Simulation summary

* rhombohedral ZnInGaO4 (space group R3m), zinc-site calcium, ordered approximant, 1×10²⁶ neutral defects/m³: HSE06 (partly with r2SCAN force constants) + T-matrix and Boltzmann transport (remark: the same calculation in r2SCAN missed its lab check; the real, disordered material conducts heat much less well) average inverse relaxation time for phonon-defect scattering at 0.5 THz (force-constant change ΔK only) 0.020 ns⁻¹, average inverse relaxation time for phonon-defect scattering at 1 THz (force-constant change ΔK only) 0.28 ns⁻¹, average inverse relaxation time for phonon-defect scattering at 1.5 THz (force-constant change ΔK only) 2.0 ns⁻¹, average inverse relaxation time for phonon-defect scattering at 2 THz (force-constant change ΔK only) 6.1 ns⁻¹, average inverse relaxation time for phonon-defect scattering at 3 THz (force-constant change ΔK only) 38 ns⁻¹, average inverse relaxation time for phonon-defect scattering at 4 THz (force-constant change ΔK only) 17 ns⁻¹
* 3C-SiC, silicon-site ruthenium, neutral defects at 1e20 cm⁻³: PBEsol (partly with r2SCAN force constants) + T-matrix and Boltzmann transport (remark: the same calculation in r2SCAN missed its lab check; from a small supercell, whose images affect the defect strongly) average inverse relaxation time for phonon-defect scattering at 2 THz (force-constant change ΔK only) 0.043 ns⁻¹, average inverse relaxation time for phonon-defect scattering at 3 THz (force-constant change ΔK only) 0.26 ns⁻¹, average inverse relaxation time for phonon-defect scattering at 4 THz (force-constant change ΔK only) 1.1 ns⁻¹, average inverse relaxation time for phonon-defect scattering at 6 THz (force-constant change ΔK only) 35 ns⁻¹, average inverse relaxation time for phonon-defect scattering at 8 THz (force-constant change ΔK only) 110 ns⁻¹, average inverse relaxation time for phonon-defect scattering at 12 THz (force-constant change ΔK only) 58 ns⁻¹
* cubic AlP, phosphorus-site oxygen, charge state +1, off-center O, free-carrier scattering neglected, defect concentration 1×10²⁰ cm⁻³: r2SCAN + T-matrix and Boltzmann transport (remark: this method missed its lab check on dopants that give free carriers; the defect's scattering is probably a little low) average inverse relaxation time for phonon-defect scattering at 1 THz (force-constant change ΔK only) 0.16 ns⁻¹, average inverse relaxation time for phonon-defect scattering at 1.5 THz (force-constant change ΔK only) 0.99 ns⁻¹, average inverse relaxation time for phonon-defect scattering at 2 THz (force-constant change ΔK only) 4.4 ns⁻¹, average inverse relaxation time for phonon-defect scattering at 3 THz (force-constant change ΔK only) 61 ns⁻¹, average inverse relaxation time for phonon-defect scattering at 4 THz (force-constant change ΔK only) 82 ns⁻¹, average inverse relaxation time for phonon-defect scattering at 6 THz (force-constant change ΔK only) 110 ns⁻¹
* beta-Ga2O3 (space group C2/m), Er on Ga's site, octahedral Ga site, neutral, 1e20 defects/cm³: HSE06 (partly with r2SCAN force constants) + T-matrix and Boltzmann transport (remark: the same calculation in r2SCAN missed its lab check; the longest shear waves are probably too slow) average inverse relaxation time for phonon-defect scattering at 1 THz (force-constant change ΔK only) 0.18 ns⁻¹
* GaAs, gallium-site cadmium, charge -1, defect conc. 1E20 cm-3, w/o free-carrier scattering: PBEsol (partly with r2SCAN force constants) + T-matrix and Boltzmann transport (remark: the same calculation in r2SCAN missed its lab check on dopants that give free carriers; the defect's scattering is probably a little low) average inverse relaxation time for phonon-defect scattering at 0.5 THz (force-constant change ΔK only) 0.015 ns⁻¹, average inverse relaxation time for phonon-defect scattering at 1 THz (force-constant change ΔK only) 0.36 ns⁻¹, average inverse relaxation time for phonon-defect scattering at 1.5 THz (force-constant change ΔK only) 14 ns⁻¹, average inverse relaxation time for phonon-defect scattering at 2 THz (force-constant change ΔK only) 50 ns⁻¹, average inverse relaxation time for phonon-defect scattering at 3 THz (force-constant change ΔK only) 35 ns⁻¹, average inverse relaxation time for phonon-defect scattering at 4 THz (force-constant change ΔK only) 1.0 ns⁻¹
* AlAs, arsenic-site tin, charge -1, defect conc. 1E20 cm-3, w/o free-carrier scattering: PBEsol (partly with r2SCAN force constants) + T-matrix and Boltzmann transport (remark: the same calculation in r2SCAN missed its lab check on dopants that give free carriers; the defect's scattering is probably a little low) average inverse relaxation time for phonon-defect scattering at 0.5 THz (force-constant change ΔK only) 0.010 ns⁻¹, average inverse relaxation time for phonon-defect scattering at 1 THz (force-constant change ΔK only) 0.19 ns⁻¹, average inverse relaxation time for phonon-defect scattering at 1.5 THz (force-constant change ΔK only) 1.5 ns⁻¹, average inverse relaxation time for phonon-defect scattering at 2 THz (force-constant change ΔK only) 24 ns⁻¹, average inverse relaxation time for phonon-defect scattering at 3 THz (force-constant change ΔK only) 50 ns⁻¹, average inverse relaxation time for phonon-defect scattering at 4 THz (force-constant change ΔK only) 43 ns⁻¹
* tetragonal rutile SnO2, tin-site aluminum, charge -1, defect conc. 1E20 cm-3, w/o free-carrier scattering: r2SCAN + T-matrix and Boltzmann transport (remark: this method missed its lab check on dopants that give free carriers; the defect's scattering is probably a little low) average inverse relaxation time for phonon-defect scattering at 1.5 THz (force-constant change ΔK only) 0.40 ns⁻¹, average inverse relaxation time for phonon-defect scattering at 2 THz (force-constant change ΔK only) 1.2 ns⁻¹, average inverse relaxation time for phonon-defect scattering at 3 THz (force-constant change ΔK only) 8.8 ns⁻¹, average inverse relaxation time for phonon-defect scattering at 4 THz (force-constant change ΔK only) 37 ns⁻¹, average inverse relaxation time for phonon-defect scattering at 6 THz (force-constant change ΔK only) 44 ns⁻¹, average inverse relaxation time for phonon-defect scattering at 8 THz (force-constant change ΔK only) 96 ns⁻¹
* AlN, nickel at an interstitial site, defect conc. 1E20/cm3, q = +2, 2 unpaired e⁻, excl. free-carrier scattering: r2SCAN + T-matrix and Boltzmann transport (remark: this method missed its lab check on dopants that give free carriers; the defect's scattering is probably a little low; leaves out scattering by the defect's spin or reorientation) average inverse relaxation time for phonon-defect scattering at 2 THz (force-constant change ΔK only) 0.11 ns⁻¹, average inverse relaxation time for phonon-defect scattering at 3 THz (force-constant change ΔK only) 0.65 ns⁻¹, average inverse relaxation time for phonon-defect scattering at 4 THz (force-constant change ΔK only) 2.3 ns⁻¹, average inverse relaxation time for phonon-defect scattering at 6 THz (force-constant change ΔK only) 37 ns⁻¹, average inverse relaxation time for phonon-defect scattering at 8 THz (force-constant change ΔK only) 100 ns⁻¹, average inverse relaxation time for phonon-defect scattering at 12 THz (force-constant change ΔK only) 140 ns⁻¹
* MgO (space group Fm-3m), Nb on Mg's site, neutral, 3 unpaired electrons, 1e20 defects/cm³: PBEsol (partly with r2SCAN force constants) + T-matrix and Boltzmann transport (remark: the same calculation in r2SCAN missed its lab check; leaves out scattering by the defect's spin or reorientation) average inverse relaxation time for phonon-defect scattering at 2 THz (force-constant change ΔK only) 0.29 ns⁻¹, average inverse relaxation time for phonon-defect scattering at 3 THz (force-constant change ΔK only) 1.4 ns⁻¹, average inverse relaxation time for phonon-defect scattering at 4 THz (force-constant change ΔK only) 4.2 ns⁻¹, average inverse relaxation time for phonon-defect scattering at 6 THz (force-constant change ΔK only) 18 ns⁻¹, average inverse relaxation time for phonon-defect scattering at 8 THz (force-constant change ΔK only) 44 ns⁻¹, average inverse relaxation time for phonon-defect scattering at 12 THz (force-constant change ΔK only) 120 ns⁻¹
* cubic BN (space group F-43m), boron-site tin, charge +1, defect conc. 1E20 cm-3, w/o free-carrier scattering: PBEsol (partly with r2SCAN force constants) + T-matrix and Boltzmann transport (remark: the same calculation in r2SCAN missed its lab check on dopants that give free carriers; the defect's scattering is probably a little low; from a small supercell, whose images affect the defect strongly) average inverse relaxation time for phonon-defect scattering at 3 THz (force-constant change ΔK only) 0.15 ns⁻¹, average inverse relaxation time for phonon-defect scattering at 4 THz (force-constant change ΔK only) 0.53 ns⁻¹, average inverse relaxation time for phonon-defect scattering at 6 THz (force-constant change ΔK only) 3.4 ns⁻¹, average inverse relaxation time for phonon-defect scattering at 8 THz (force-constant change ΔK only) 16 ns⁻¹, average inverse relaxation time for phonon-defect scattering at 12 THz (force-constant change ΔK only) 180 ns⁻¹, average inverse relaxation time for phonon-defect scattering at 16 THz (force-constant change ΔK only) 120 ns⁻¹
* α-Al2O3 (space group R-3c), aluminum-site hafnium, charge +1, defect conc. 1E20 cm-3, w/o free-carrier scattering: HSE06 (partly with r2SCAN force constants) + T-matrix and Boltzmann transport (remark: the same calculation in r2SCAN missed its lab check on dopants that give free carriers; the defect's scattering is probably a little low) average inverse relaxation time for phonon-defect scattering at 2 THz (force-constant change ΔK only) 0.31 ns⁻¹, average inverse relaxation time for phonon-defect scattering at 3 THz (force-constant change ΔK only) 1.7 ns⁻¹, average inverse relaxation time for phonon-defect scattering at 4 THz (force-constant change ΔK only) 6.4 ns⁻¹, average inverse relaxation time for phonon-defect scattering at 6 THz (force-constant change ΔK only) 74 ns⁻¹, average inverse relaxation time for phonon-defect scattering at 8 THz (force-constant change ΔK only) 110 ns⁻¹, average inverse relaxation time for phonon-defect scattering at 12 THz (force-constant change ΔK only) 120 ns⁻¹
* diamond (C), substitutional calcium atom, charge -2, defect conc. 1E20 cm-3, w/o free-carrier scattering: PBEsol (partly with r2SCAN force constants) + T-matrix and Boltzmann transport (remark: the same calculation in r2SCAN missed its lab check on dopants that give free carriers; from a small supercell, whose images affect the defect strongly) average inverse relaxation time for phonon-defect scattering at 4 THz (force-constant change ΔK only) 18 ns⁻¹, average inverse relaxation time for phonon-defect scattering at 6 THz (force-constant change ΔK only) 1000 ns⁻¹, average inverse relaxation time for phonon-defect scattering at 8 THz (force-constant change ΔK only) 68 ns⁻¹, average inverse relaxation time for phonon-defect scattering at 12 THz (force-constant change ΔK only) 73 ns⁻¹, average inverse relaxation time for phonon-defect scattering at 16 THz (force-constant change ΔK only) 160 ns⁻¹, average inverse relaxation time for phonon-defect scattering at 24 THz (force-constant change ΔK only) 120 ns⁻¹
* AlSb, aluminum-site gallium, neutral defects at 1e20 cm⁻³: HSE06 (partly with r2SCAN force constants) + T-matrix and Boltzmann transport (remark: the same calculation in r2SCAN missed its lab check) average inverse relaxation time for phonon-defect scattering at 0.5 THz (force-constant change ΔK only) 0.00023 ns⁻¹, average inverse relaxation time for phonon-defect scattering at 1 THz (force-constant change ΔK only) 0.0069 ns⁻¹, average inverse relaxation time for phonon-defect scattering at 1.5 THz (force-constant change ΔK only) 0.088 ns⁻¹, average inverse relaxation time for phonon-defect scattering at 2 THz (force-constant change ΔK only) 0.83 ns⁻¹, average inverse relaxation time for phonon-defect scattering at 3 THz (force-constant change ΔK only) 0.72 ns⁻¹
* diamond cubic Si (space group Fd-3m), interstitial Zn, charge +1, 1 unpaired electron, no free-carrier scattering, 1e20 defects/cm³: r2SCAN + T-matrix and Boltzmann transport (remark: this method missed its lab check on dopants that give free carriers; leaves out scattering by the defect's spin or reorientation) average inverse relaxation time for phonon-defect scattering at 1 THz (force-constant change ΔK only) 0.016 ns⁻¹, average inverse relaxation time for phonon-defect scattering at 1.5 THz (force-constant change ΔK only) 0.088 ns⁻¹, average inverse relaxation time for phonon-defect scattering at 2 THz (force-constant change ΔK only) 0.33 ns⁻¹, average inverse relaxation time for phonon-defect scattering at 3 THz (force-constant change ΔK only) 5.5 ns⁻¹, average inverse relaxation time for phonon-defect scattering at 4 THz (force-constant change ΔK only) 41 ns⁻¹, average inverse relaxation time for phonon-defect scattering at 6 THz (force-constant change ΔK only) 24 ns⁻¹
* zinc-blende GeSi (space group F-43m), germanium-site antimony, ordered approximant, net defect charge +1 e, 1×10²⁶ defects/m³, e-ph scattering omitted: HSE06 (partly with r2SCAN force constants) + T-matrix and Boltzmann transport (remark: the same calculation in r2SCAN missed its lab check on dopants that give free carriers; the real, disordered material conducts heat much less well) average inverse relaxation time for phonon-defect scattering at 0.5 THz (force-constant change ΔK only) 0.00026 ns⁻¹, average inverse relaxation time for phonon-defect scattering at 1 THz (force-constant change ΔK only) 0.0048 ns⁻¹, average inverse relaxation time for phonon-defect scattering at 1.5 THz (force-constant change ΔK only) 0.033 ns⁻¹, average inverse relaxation time for phonon-defect scattering at 2 THz (force-constant change ΔK only) 0.17 ns⁻¹, average inverse relaxation time for phonon-defect scattering at 3 THz (force-constant change ΔK only) 4.0 ns⁻¹, average inverse relaxation time for phonon-defect scattering at 4 THz (force-constant change ΔK only) 3.4 ns⁻¹
* InP, boron at an interstitial site, charge +1, defect conc. 1E20 cm-3, w/o free-carrier scattering: PBEsol (partly with r2SCAN force constants) + T-matrix and Boltzmann transport (remark: the same calculation in r2SCAN missed its lab check on dopants that give free carriers; the defect's scattering is probably a little low) average inverse relaxation time for phonon-defect scattering at 0.5 THz (force-constant change ΔK only) 0.069 ns⁻¹, average inverse relaxation time for phonon-defect scattering at 1 THz (force-constant change ΔK only) 3.8 ns⁻¹, average inverse relaxation time for phonon-defect scattering at 1.5 THz (force-constant change ΔK only) 66 ns⁻¹, average inverse relaxation time for phonon-defect scattering at 2 THz (force-constant change ΔK only) 50 ns⁻¹, average inverse relaxation time for phonon-defect scattering at 3 THz (force-constant change ΔK only) 69 ns⁻¹
* GaN, nitrogen-site fluorine, charge +2, defect conc. 1E20 cm-3, w/o free-carrier scattering: HSE06 (partly with r2SCAN force constants) + T-matrix and Boltzmann transport (remark: the same calculation in r2SCAN missed its lab check on dopants that give free carriers; the defect's scattering is probably a little low) average inverse relaxation time for phonon-defect scattering at 1 THz (force-constant change ΔK only) 0.056 ns⁻¹, average inverse relaxation time for phonon-defect scattering at 1.5 THz (force-constant change ΔK only) 0.35 ns⁻¹, average inverse relaxation time for phonon-defect scattering at 2 THz (force-constant change ΔK only) 1.6 ns⁻¹, average inverse relaxation time for phonon-defect scattering at 3 THz (force-constant change ΔK only) 75 ns⁻¹, average inverse relaxation time for phonon-defect scattering at 4 THz (force-constant change ΔK only) 84 ns⁻¹, average inverse relaxation time for phonon-defect scattering at 6 THz (force-constant change ΔK only) 66 ns⁻¹
* cubic BAs (space group F-43m), arsenic-site germanium, charge -1, defect conc. 1E20 cm-3, w/o free-carrier scattering: HSE06 (partly with r2SCAN force constants) + T-matrix and Boltzmann transport (remark: the same calculation in r2SCAN missed its lab check on dopants that give free carriers; the change in the bonds probably reaches beyond the atoms calculated) average inverse relaxation time for phonon-defect scattering at 1.5 THz (force-constant change ΔK only) 0.0036 ns⁻¹, average inverse relaxation time for phonon-defect scattering at 2 THz (force-constant change ΔK only) 0.011 ns⁻¹, average inverse relaxation time for phonon-defect scattering at 3 THz (force-constant change ΔK only) 0.082 ns⁻¹, average inverse relaxation time for phonon-defect scattering at 4 THz (force-constant change ΔK only) 0.91 ns⁻¹, average inverse relaxation time for phonon-defect scattering at 6 THz (force-constant change ΔK only) 6.0 ns⁻¹, average inverse relaxation time for phonon-defect scattering at 8 THz (force-constant change ΔK only) 4.6 ns⁻¹
* Ge, copper at an interstitial site, charge +1, defect conc. 1E20 cm-3, w/o free-carrier scattering: HSE06 (partly with r2SCAN force constants) + T-matrix and Boltzmann transport (remark: the same calculation in r2SCAN missed its lab check on dopants that give free carriers; rough, as an atom is too loosely held to be harmonic; rough, as it relaxed to another structure than r2SCAN's; that move may be an artifact of one k-point) average inverse relaxation time for phonon-defect scattering at 0.5 THz (force-constant change ΔK only) 0.022 ns⁻¹, average inverse relaxation time for phonon-defect scattering at 1 THz (force-constant change ΔK only) 0.49 ns⁻¹, average inverse relaxation time for phonon-defect scattering at 1.5 THz (force-constant change ΔK only) 7.3 ns⁻¹, average inverse relaxation time for phonon-defect scattering at 2 THz (force-constant change ΔK only) 71 ns⁻¹, average inverse relaxation time for phonon-defect scattering at 3 THz (force-constant change ΔK only) 16 ns⁻¹, average inverse relaxation time for phonon-defect scattering at 4 THz (force-constant change ΔK only) 25 ns⁻¹
* zinc-blende InAs (space group F-43m), Ga on In's site, neutral, 1e20 defects/cm³: PBEsol (partly with r2SCAN force constants) + T-matrix and Boltzmann transport (remark: the same calculation in r2SCAN missed its lab check; the host's gap nearly or wholly closes in this functional) average inverse relaxation time for phonon-defect scattering at 0.5 THz (force-constant change ΔK only) 0.016 ns⁻¹, average inverse relaxation time for phonon-defect scattering at 1 THz (force-constant change ΔK only) 0.69 ns⁻¹, average inverse relaxation time for phonon-defect scattering at 1.5 THz (force-constant change ΔK only) 16 ns⁻¹, average inverse relaxation time for phonon-defect scattering at 2 THz (force-constant change ΔK only) 16 ns⁻¹
* zinc-blende BP (space group F-43m), As on B's site, neutral, 1e20 defects/cm³: PBEsol (partly with r2SCAN force constants) + T-matrix and Boltzmann transport (remark: the same calculation in r2SCAN missed its lab check; rough, as its electronic state depends on the k-points) average inverse relaxation time for phonon-defect scattering at 1.5 THz (force-constant change ΔK only) 0.22 ns⁻¹, average inverse relaxation time for phonon-defect scattering at 2 THz (force-constant change ΔK only) 0.81 ns⁻¹, average inverse relaxation time for phonon-defect scattering at 3 THz (force-constant change ΔK only) 7.2 ns⁻¹, average inverse relaxation time for phonon-defect scattering at 4 THz (force-constant change ΔK only) 160 ns⁻¹, average inverse relaxation time for phonon-defect scattering at 6 THz (force-constant change ΔK only) 79 ns⁻¹, average inverse relaxation time for phonon-defect scattering at 8 THz (force-constant change ΔK only) 98 ns⁻¹
* zinc-blende ZnSe (space group F-43m), Be on Zn's site, neutral, 1e20 defects/cm³: HSE06 (partly with r2SCAN force constants) + T-matrix and Boltzmann transport (remark: the same calculation in r2SCAN missed its lab check; a lower structure may have been missed; this charge state may not be the stable one) average inverse relaxation time for phonon-defect scattering at 0.5 THz (force-constant change ΔK only) 0.011 ns⁻¹, average inverse relaxation time for phonon-defect scattering at 1 THz (force-constant change ΔK only) 0.27 ns⁻¹, average inverse relaxation time for phonon-defect scattering at 1.5 THz (force-constant change ΔK only) 2.5 ns⁻¹, average inverse relaxation time for phonon-defect scattering at 2 THz (force-constant change ΔK only) 14 ns⁻¹, average inverse relaxation time for phonon-defect scattering at 3 THz (force-constant change ΔK only) 41 ns⁻¹